Computed values

DFT-r2SCAN gives Nb3W(PO4)6 (R3, No. 146) a ρ of 3.50 g/cc, an energy relative to the most stable decomposition products of 2 meV/atom and a cohesive energy (E_coh) of 5.91 eV per atom. r2SCAN+rVV10 gives orthorhombic perovskite LaCrO3 a ρ of 6.83 g/cc, an energy relative to the most stable decomposition products of -144 meV/atom and a cohesive energy (E_coh) of 6.56 eV per atom. Experiment gives it a density of 6.7 g/cm³. DFT-r2SCAN gives ScZr4N4 (I4/m, No. 87) a ρ of 6.41 g/cc, an energy relative to the most stable decomposition products of 44 meV/atom, a cohesive energy (E_coh) of 6.88 eV per atom and an electronic density of states at the Fermi level N(EF) of 0.37 per eV per atom. DFT-r2SCAN gives Sc5Si4 (Pnma, No. 62) a ρ of 3.28 g/cc, an energy relative to the most stable decomposition products of 21 meV/atom, a cohesive energy (E_coh) of 5.13 eV per atom and an electronic density of states at the Fermi level N(EF) of 0.75 per eV per atom. DFT-r2SCAN predicts that RbAg3Al2 (Cmcm, No. 63) has a ρ of 5.57 g/cc, an energy relative to the most stable decomposition products of -22 meV/atom, a cohesive energy (E_coh) of 2.85 eV per atom and an electronic density of states at the Fermi level N(EF) of 0.27 per eV per atom. DFT-r2SCAN gives Mg4(CN2)N2 (Pnma, No. 62) a ρ of 2.74 g/cc, an energy relative to the most stable decomposition products of 77 meV/atom and a cohesive energy (E_coh) of 4.51 eV per atom. DFT-r2SCAN gives Yb3PbO (Pm-3m) a ρ of 11.30 g/cc, an energy relative to the most stable decomposition products of -55 meV/atom, a cohesive energy (E_coh) of 4.07 eV per atom and an electronic density of states at the Fermi level N(EF) of 0.34 per eV per atom. DFT-r2SCAN predicts that Rb2MnO4 (Pnma, No. 62) has a ρ of 3.75 g/cc, an energy relative to the most stable decomposition products of -35 meV/atom and a cohesive energy (E_coh) of 4.12 eV per atom.